{"formula": "unsupported 6-cation-layer (001) slab cleaved from ferroelectric o-Hf0.5Zr0.5O2 (Pca21)", "case": "polar axis c, Hf and Zr in alternate planes, 1×2 cell, with 2 × (OH⁻ added on the positive face and H⁺ added on the negative face), doped with 1 Ge for Hf per 53 Å² cell, dopants in the outermost cation layer at the polarization's positive face", "xc": "one-shot HSE06 on r2SCAN+rVV10 orbitals and geometries", "remark": "the same calculation in r2SCAN+rVV10 missed its lab check", "segregation energy from the film's middle (negative if favorable) [eV per Ge]": -1.061}